## cubic Zn$_2$NiTi [F$\bar{4}$3m]
r2SCAN meta-GGA results
net spin moment: 0.0 Bohr magnetons per atom